DFT results

formula  symmetry  system  theory  remark  result
IrH(PF3)* decomposition to IrH* + PF3* on an Si-terminated IrSi(011) slab with axes labelled so that b < a < c  -  -  r2SCAN+rVV10//rev-vdW-DF2  this method puts whole depositions too far uphill  reaction energy (each species adsorbed separately) 1.12 eV
N_Se–V_Se complex with both defects in the same Se plane of free-standing monolayer 2H-WSe2  -  -  rev-vdW-DF2  such values missed their lab check  transition level above valence band (+1/0) -0.25 eV; transition level below conduction band (+1/0) 1.85 eV; transition level relative to the vacuum level (+1/0) -5.57 eV; transition level above valence band (0/-1) 0.57 eV; transition level below conduction band (0/-1) 1.03 eV; transition level relative to the vacuum level (0/-1) -4.74 eV
the Ca adatom on Ca-terminated C15 Al2Ca(100)  -  ideal cut, lowest-energy termination  PBEsol  the same calculation in r2SCAN missed its lab check on pure metals' adatoms; this ideal face wouldn't be stable in equilibrium  migration barrier (along the slower of two perpendicular surface axes) 0.60 eV; activation energy of diffusion, formation plus migration (along the slower of two perpendicular surface axes, stoichiometric crystal at 300 °C) 1.20 eV; migration barrier (along the faster of two perpendicular surface axes) 0.44 eV; activation energy of diffusion, formation plus migration (along the faster of two perpendicular surface axes, stoichiometric crystal at 300 °C) 1.04 eV
the gas-phase dissociative electron attachment e⁻ + Y(EtCp)2 → Y(EtCp)⁻ + EtCp  -  -  ωB97M-V//ωB97X-D3(BJ)  not checked against measurements  thermochemical threshold energy at 0 K 3.77 eV
adsorbate-free β-Si3N4(0001)  -  reaction HfCl4 → HfCl3* + Cl* (dissociative adsorption), 1.50 nm² cell  r2SCAN+rVV10  other bonds change too; the saddle covers only a later part of the step  zero-point correction to the activation barrier (from the start of the path) -0.02 eV; zero-point correction to the transition-state energy (relative to the separated reactants) 0.03 eV
amorphous Si2N2O substrate exposing 1.7 NH2, 3.4 OH and 3.4 NH sites per square nanometer  -  reaction O-H* + PH2(tBu) → O-PH(tBu)* + H2 (PH2(tBu) = (tert-butyl)phosphine), 1.18 nm² cell  ωB97M-V//r2SCAN+rVV10  not checked against measurements; its edge-sharing tetrahedra may be unusually reactive; one patch of a glass that a learned potential made; the slab has a lower form  reaction energy (from the separated reactants to the separated products) -0.39 eV
wurtzite Al0.75Sc0.25N with Y on 16.7% of the cation sites  -  (0001) film at -3% biaxial strain, one quasi-random Al28Sc12Y8N48 cell  LDA  the same calculation in r2SCAN+rVV10 missed its lab check  electromechanical coupling kt² 12.3 %
gaseous SrCp  -  name: (cyclopentadienyl)strontium  binary-encounter-Bethe (BEB) theory on Hartree-Fock orbitals with an ωB97M-V threshold  not checked against measurements  total electron-impact ionization cross section at 8 eV 3.18 Å²; total electron-impact ionization cross section at 10 eV 4.99 Å²; total electron-impact ionization cross section at 12 eV 6.51 Å²; total electron-impact ionization cross section at 15 eV 8.25 Å²; total electron-impact ionization cross section at 20 eV 11.0 Å²; total electron-impact ionization cross section at 30 eV 14.4 Å²
indium zinc oxide (amorphous, 1 In per 5 Zn)  -  O atom (bonded to 4 Zn; 3.21 Å from the defect) at an O vacancy (charge 0; the missing O was bonded to 1 In and 3 Zn; nearest metals Zn at 1.6 Å, Zn at 1.7 Å, In at 2.2 Å, Zn at 2.6 Å and Zn at 3.1 Å)  LAK on r2SCAN geometries  such values missed their lab check; a learned potential made the glass  quadrupole coupling C_Q of ¹⁷O -1.99 MHz
clean rutile TiO2(110) surface  -  reaction Ti* + 4 CH3COOH(g) → Ti vacancy holding 4 H + Ti(CH3COO)4(g) at a top Ti atom (originally bonded to 5 O), 1.15 nm² cell  HSE06-D3(BJ)//r2SCAN+rVV10  r2SCAN+rVV10 missed its lab check on which materials etch; sensitive to the slab's thickness  overall reaction energy per atom removed -0.81 eV
Al4Ca  I4/mmm  random distribution of Ca on the Al sublattice, 6.0 per 100 lattice sites, or 8% of the Al sites  PBEsol  the lattice partly rebuilt itself on relaxing  typical distance from Ca to the nearest Ca 3.62 Å; typical distance from Ca to the nearest Al 3.10 Å; typical distance from Al to the nearest Al 2.62 Å
monoclinic HfO2 (P21/c)  -  clamped to the polar phase's (001) plane at +2% biaxial strain, in its own lowest orientation  r2SCAN+rVV10  -  monoclinic angle 99.7 degrees; volume per cation site 34.43 Å³; mean in-plane stress (positive if tensile) -0.2 GPa
the aqueous oxidation of the Si-C bond of Si(OH)3-CH2SiH3 (a cluster model of SiC or SiCO) by peracetic acid  -  3 further explicit waters, etchant at 1 mol/L, multistep oxidation  B3LYP-D4/C-PCM  this method missed its lab check  Gibbs energy rise at 25 °C (between the two points that set ωB97M-V's barrier) 129.0 kJ/mol
amorphous In-Ga-Zn-O (In:Ga:Zn = 3:1:2)  -  O atom (bonded to 3 In; 2.97 Å from the defect) at an O vacancy (charge +2; the missing O was bonded to 3 In and 1 Zn; nearest metals Zn at 1.9 Å, In at 1.9 Å, In at 2.6 Å, In at 2.9 Å and In at 3.0 Å)  HSE06 on r2SCAN geometries  such values missed their lab check; a learned potential made the glass  quadrupole coupling C_Q of ¹⁷O 5.85 MHz
gas-phase formation of TiHF3 and SiH3SiH2F from TiF4 and Si2H6 via ligand exchange  -  -  ωB97X-D3(BJ)  -  Ti-F distance (reacting bond in the first reactant) 1.74 Å; Ti-F Mayer bond order (reacting bond in the first reactant) 0.98; Hirshfeld charge on the Ti in the first reactant 0.84 e; Si-H distance (reacting bond in the second reactant) 1.49 Å; Si-H Mayer bond order (reacting bond in the second reactant) 0.95; Hirshfeld charge on the Si at the reaction site in the second reactant 0.2 e
amorphous In2O3  -  In atom (bonded to 6 O; 2.97 Å from the defect) at interstitial H (charge -1; as a hydroxyl; nearest metals In at 2.6 Å, In at 2.7 Å, In at 3.0 Å, In at 3.2 Å and In at 3.2 Å)  HSE06 on r2SCAN geometries  such values missed their lab check, which had only other elements; a learned potential made the glass; it may ionize in a larger cell; metals trap two of the electrons, and in HSE06 such forms are almost never as stable as charge +1; includes a lasting rearrangement of the glass; the sign means little, as η is near 1  quadrupole coupling C_Q of ¹¹⁵In 216 MHz